DFT (r2SCAN) gives Au2BiCu2Sn (space group I4mm) a lattice constant a of 4.249 Å, a lattice constant c of 12.75 Å, a density of 12.24 g/cm³ and a mean distance to the nearest neighbour of 2.696 Å. DFT (PBEsol) predicts that SrPtSO6 (space group P312) has a lowest optical phonon at the zone centre (negative if imaginary) of 124.4 cm⁻¹, a mean electronic relative permittivity of 4.651, a long-wavelength refractive index (mean over directions) of 2.157 and a birefringence (extraordinary less ordinary index) of -0.514. DFT (r2SCAN) gives ordered Mg0.5Cd0.5Te (space group Pm) a volume of 35.2 Å³ per atom. PET-OMAD-S (machine-learned potential) gives O6PdSr2Te (space group C2/m) a shear modulus (Hill average) of 41.88 GPa, a Young's modulus (Hill average) of 111.7 GPa, a Poisson's ratio (Hill average) of 0.333, a longitudinal speed of sound in a polycrystal of 5.282 km/s, a transverse speed of sound in a polycrystal of 2.642 km/s and an elastic Debye temperature of 366.2 K. TM predicts that C4WZr3 (space group Amm2) has an energy of formation of -0.09 eV per atom. DFT (r2SCAN) gives As2BaO8Zr (space group P-3) (remark: doubtful) a hole mass (harmonic mean over directions) of 2.203 m_e. DFT (r2SCAN) gives monoclinic HfO2 (space group P21/c) (+3.38% shear strain between [001] and [010]) a mean distance to the nearest neighbour of 2.071 Å and a shortest distance from O to its first shell of neighbours of 2.034 Å. r²SCAN+SOC predicts that BaTiN2 (space group I-42d) (at 20 GPa) has a volume of 14.6 Å³ per atom.